DFT results

PBE run on Ta(BO3)(TeO3) (P3) finished: enthalpy of formation = -2.09 eV atom⁻¹
r2SCAN run on KTl2MoF6 (Fm-3m) (remark: the magnetic order is undecided) finished: maximum local magnetic moment = 1.69 μ_B, saturation magnetization = 0.19 T, magnetic energy difference ΔE = E_other − EFM (lowest-energy other order) = 0.0 meV per magnetic atom
r2SCAN run on Cs3Au2I (Cmmm) finished: net spin moment = 0.00 μB per atom
an optimally tuned hybrid with spin-orbit coupling run on Rb2PdAs2 (Cmcm) finished: calculated band gap = 1.79 eV
r2SCAN+rVV10 run on PbAu2SeS (P2_12_12_1) finished: volume = 24.6 Å³/atom
PBEsol+DMFT at 600 K with U = 3.7 eV and J = 0.76 eV run on MoCl3 (P63/mcm), u: 3.7, j: 0.76, double counting: following, kelvin: 600 finished: proportion of states on the magnetic ions at the poorer edge of the DMFT band gap, defined as 0 if the gap is absent or set by a broad band = 81 %
r2SCAN run on SrRuRhSi2 (I-4m2) finished: net spin moment = 0.00 μB per atom
HSE06 run on fergusonite yttrium niobate finished: calculated smallest valence-to-conduction band separation at the same k-point = 5.44 eV, ρ_calc = 5.56 g/cm^3, E_hull (compound itself excluded from the hull) = -98 meV/atom [measured: band gap 4.1 eV, density 5.57 g/cm³ (β-fergusonite, calculated from cell)]
HSE06 run on NaIn2AlF6 (Fm-3m) finished: calculated band gap = 4.13 eV
r2SCAN+rVV10 run on NaLi2Ac3P4 (R-3m) finished: net spin moment = 0.00 μB per atom
r2SCAN run on KLaS4 (I-42d) finished: net spin moment = 0.00 μB per atom
r2SCAN run on Mn3Ni2PdAs3 (I-4m2) finished: net spin moment = 1.36 μB per atom
r2SCAN run on Li3Mn2Sn2 (Cmmm) finished: net spin moment = 0.00 μB per atom
r2SCAN run on dinickel silicide (P-62m) finished: enthalpy of formation = -0.53 eV atom⁻¹ [measured: Ni2Si (δ, orthorhombic, Pnma): formation enthalpy -33.6 kcal/mol]
PBE run on LiNi2Cl6 (Fdd2) finished: volume = 21.2 Å³/atom
HSE06 run on SrCe4O9 (I-4) finished: calculated smallest valence-to-conduction band separation at the same k-point = 3.62 eV